DFT results

Compound  Space group  System  Functional  Remark  Result
Ge1 In2 Te4  -  neutral In-on-Ge antisite in a sheet, cell size N_atoms = 28  GGA-PBEsol  -  density of states within about 0.4 eV of the Fermi energy 0.247 states/eV per atom
Mo1 Pt1  Pmma  Au replacing Pt, doped with 12.5% gold  GGA-PBEsol  doubtful: the average over energy may be far from the value at the Fermi level itself, and can even change the other way  density of states within about 0.4 eV of the Fermi energy 0.700 states/eV per atom
Cu1 O1  P4_2/mmc  Ag replacing Cu, doped with 6.25% silver  LDA  doubtful: the average over energy may be far from the value at the Fermi level itself, and can even change the other way  density of states within about 0.4 eV of the Fermi energy 0.563 states/eV per atom
N3 Ti1 Zr2  P-3m1  Mn replacing Ti, on 1 of 4 sublattice sites  GGA-PBEsol  doubtful  density of states within about 0.4 eV of the Fermi energy 0.383 states/eV per atom; cell spin magnetic moment 4.09 μ_B; largest local spin magnetic moment μ_spin 3.761 μ_B
Nb1 S1 Se1  Pm  -  PBE+D3(BJ)  doubtful  density of states within about 0.4 eV of the Fermi energy 0.661 states/eV per atom
BiVS4  P-6m2  Cd substituting for Bi, 1 in 4  LDA  -  density of states within about 0.4 eV of the Fermi energy 0.761 states/eV per atom; cell spin magnetic moment 0.000 μ_B; largest local spin magnetic moment μ_spin 0.000 μ_B
N1 Zr1  P6_3/mmc  neutral N vacancy, cell size N_atoms = 36  LDA  -  density of states within about 0.4 eV of the Fermi energy 0.299 states/eV per atom
CsAgF3  I4/mcm  -  r²SCAN  -  density of states within about 0.4 eV of the Fermi energy 0.251 states/eV per atom
TaNbW2  P2/m  Zr substituting for Nb, 12.5% Zr  GGA-PBE  doubtful: the k-mesh, or the interpolation on it, may be too coarse  density of states within about 0.4 eV of the Fermi energy 0.732 states/eV per atom
Ba1 Nb2 O6 Ta1  Amm2  -  LDA  -  density of states within about 0.4 eV of the Fermi energy 0.332 states/eV per atom
ordered Hf0.4Zr0.4Ti0.2N  R-3m  B replacing N (next to 3 Hf and 3 Zr), doped with 20% boron  rSCAN  -  density of states within about 0.4 eV of the Fermi energy 0.383 states/eV per atom
cubic Ti2C  -  neutral C vacancy, cell size N_atoms = 24  r²SCAN  -  density of states within about 0.4 eV of the Fermi energy 0.673 states/eV per atom
ordered Hf1.75Ti0.25CN  Pmm2  -  TPSS  -  density of states within about 0.4 eV of the Fermi energy 0.190 states/eV per atom
ordered TiSi0.625Ge0.375  P2/m  neutral Ge vacancy (site 1 of 2), cell size N_atoms = 32  GGA-PBEsol  -  density of states within about 0.4 eV of the Fermi energy 0.646 states/eV per atom
Re7B3  P63mc  neutral O interstitial, 40-atom cell  GGA-PBE  -  density of states within about 0.4 eV of the Fermi energy 0.511 states/eV per atom
Ba1 O3 Ta1  R-3m  La replacing Ta, doped with 25% lanthanum and biaxially strained by -2% in the (111) plane  GGA-PBEsol  -  density of states within about 0.4 eV of the Fermi energy 0.276 states/eV per atom